| Crystal | Space group | System | Functional | Remark | Result |
|---|---|---|---|---|---|
| MoSi2 | I4/mmm | C11b structure, in tension along [100], other stresses relaxed | RPBE | - | true tensile stress at 1% strain 3.41 GPa; true tensile stress at 2.5% strain 8.24 GPa; true tensile stress at 5% strain 15.5 GPa; true tensile stress at 7.5% strain 21.8 GPa; true tensile stress at 10% strain 27.1 GPa; true tensile stress at 12.5% strain 31.4 GPa |
| hexagonal AlN | P6_3mc, #186 | wurtzite structure, in tension along [2-1-10], other stresses relaxed | RPBE | - | true tensile stress at 1% strain 3.05 GPa; true tensile stress at 2.5% strain 7.36 GPa; true tensile stress at 5% strain 13.8 GPa; true tensile stress at 7.5% strain 19.5 GPa; true tensile stress at 10% strain 24.4 GPa; true tensile stress at 12.5% strain 28.5 GPa |
| cubic Ir | Fm-3m, #225 | in tension along [100], other stresses relaxed | r2SCAN meta-GGA | past the first instability in r2SCAN | true tensile stress at 12.5% strain 44.7 GPa; true tensile stress at 15% strain 48.1 GPa; true tensile stress at 17.5% strain 50.2 GPa; true tensile stress at 20% strain 51.3 GPa; true tensile stress at 22.5% strain 51.5 GPa; true tensile stress at 25% strain 51.4 GPa |
| tetragonal WSi2 | I4/mmm, #139 | C11b structure, in uniaxial strain normal to (110), lateral lattice held | RPBE | past the first instability in r2SCAN | true tensile stress at 12% strain 32.9 GPa; true tensile stress at 15% strain 36.0 GPa; true tensile stress at 18% strain 38.0 GPa; true tensile stress at 21% strain 38.8 GPa; true tensile stress at 24% strain 38.8 GPa; true tensile stress at 27% strain 38.1 GPa |
| cubic TiN | Fm-3m, #225 | under a constant hydrostatic pressure of 8 GPa, in tension along [111], other stresses relaxed, stress and strain counted from the hydrostatic state | RPBE | - | true tensile stress at 1% strain 4.26 GPa; true tensile stress at 2.5% strain 10.5 GPa; true tensile stress at 5% strain 20.6 GPa; true tensile stress at 7.5% strain 30.4 GPa; true tensile stress at 10% strain 39.8 GPa; true tensile stress at 12.5% strain 48.8 GPa |
| Si | Fd-3m | ordered alloy with Sn on 1 of 16 Si sites, neutral Si15Sn cell of symmetry F-43m, in tension along [111], other stresses relaxed | RPBE | - | true tensile stress at 15% strain 16.0 GPa; true tensile stress at 17.5% strain 16.2 GPa; true tensile stress at 18.8% strain 16.0 GPa; true tensile stress at 20% strain 15.4 GPa |
| W | Im-3m | in tension along [221], other stresses relaxed | r2SCAN meta-GGA | - | true tensile stress at 1% strain 4.02 GPa; true tensile stress at 2.5% strain 9.36 GPa; true tensile stress at 5% strain 16.9 GPa; true tensile stress at 7.5% strain 23.1 GPa; true tensile stress at 10% strain 27.3 GPa; true tensile stress at 12.5% strain 31.4 GPa |
| cubic Ta | Im-3m, #229 | in uniaxial strain normal to (111), lateral lattice held | r2SCAN meta-GGA | - | true tensile stress at 1.2% strain 3.52 GPa; true tensile stress at 3% strain 8.52 GPa; true tensile stress at 6% strain 15.6 GPa; true tensile stress at 9% strain 20.8 GPa; true tensile stress at 12% strain 24.1 GPa; true tensile stress at 15% strain 26.1 GPa |
| GaN | P63mc | wurtzite structure, under a constant hydrostatic pressure of 8 GPa, in tension along [0001], other stresses relaxed, stress and strain counted from the hydrostatic state | RPBE | - | true tensile stress at 1% strain 3.35 GPa; true tensile stress at 2.5% strain 8.43 GPa; true tensile stress at 5% strain 16.6 GPa; true tensile stress at 7.5% strain 23.9 GPa; true tensile stress at 10% strain 30.1 GPa; true tensile stress at 12.5% strain 34.4 GPa |
| cubic CoSi2 | Fm-3m, #225 | fluorite-type structure, under a constant hydrostatic tension of 2 GPa, in tension along [100], other stresses relaxed, stress and strain counted from the hydrostatic state | RPBE | - | true tensile stress at 1% strain 1.05 GPa; true tensile stress at 2.5% strain 2.50 GPa; true tensile stress at 5% strain 4.70 GPa; true tensile stress at 7.5% strain 6.75 GPa; true tensile stress at 10% strain 8.62 GPa; true tensile stress at 12.5% strain 10.4 GPa |
| trigonal SiO2 | P3_121, #152 | α-quartz structure, in tension along [10-1-1], other stresses relaxed | RPBE | the structure may change to another form before the highest stress; the indices depend on the axes' setting, which may be turned 180° about c from the usual one | true tensile stress at 12.5% strain 19.7 GPa; true tensile stress at 15% strain 24.5 GPa; true tensile stress at 17.5% strain 29.2 GPa; true tensile stress at 20% strain 33.6 GPa; true tensile stress at 22.5% strain 37.4 GPa; true tensile stress at 25% strain 40.5 GPa |
| cubic RuAl | Pm-3m, #221 | in tension along [111], other stresses relaxed | r2SCAN meta-GGA | run without spin, though a magnetic state lies lower at the highest stress | true tensile stress at 1% strain 3.20 GPa; true tensile stress at 2.5% strain 7.44 GPa; true tensile stress at 5% strain 13.3 GPa; true tensile stress at 7.5% strain 17.7 GPa; true tensile stress at 10% strain 21.0 GPa; true tensile stress at 12.5% strain 23.1 GPa |
| LiTaO3 | R3c | LiNbO3-type structure, in tension along [0001], other stresses relaxed | RPBE | - | true tensile stress at 1% strain 2.00 GPa; true tensile stress at 2.5% strain 4.99 GPa; true tensile stress at 5% strain 9.65 GPa; true tensile stress at 7.5% strain 13.8 GPa; true tensile stress at 10% strain 17.3 GPa; true tensile stress at 12.5% strain 20.1 GPa |
| cubic InAs | F-43m, #216 | in tension along [111], other stresses relaxed | r2SCAN meta-GGA | - | true tensile stress at 15% strain 10.3 GPa; true tensile stress at 16.4% strain 10.4 GPa; true tensile stress at 17.5% strain 10.4 GPa; true tensile stress at 18.8% strain 10.1 GPa; true tensile stress at 20% strain 9.56 GPa |
| hexagonal Ru | P6_3/mmc, #194 | in tension along [10-10], other stresses relaxed | GGA-PBEsol | - | true tensile stress at 1% strain 5.11 GPa; true tensile stress at 2.5% strain 12.2 GPa; true tensile stress at 5% strain 22.5 GPa; true tensile stress at 7.5% strain 30.6 GPa; true tensile stress at 10% strain 36.6 GPa; true tensile stress at 12.5% strain 40.7 GPa |
| cubic NiAl | Pm-3m, #221 | in tension along [110], other stresses relaxed | r2SCAN meta-GGA | - | true tensile stress at 1% strain 2.25 GPa; true tensile stress at 2.5% strain 5.63 GPa; true tensile stress at 5% strain 10.9 GPa; true tensile stress at 7.5% strain 15.7 GPa |